| Compound | Space group | Theory | Remark | Relative total energy (I4/mcm phase taken as zero) [meV/atom] |
|---|---|---|---|---|
| SrNbO3 | P4/mbm, tetragonal | AM05 | doubtful: it includes the strain energy of another functional's geometry | -4.16 |
| CoGe2 | C2/m | LAK | doubtful: it includes the strain energy of another functional's geometry | -18.84 |
| Al2Cu | I41/amd, tetragonal | DFT-LDA | doubtful: it includes the strain energy of another functional's geometry | 80.71 |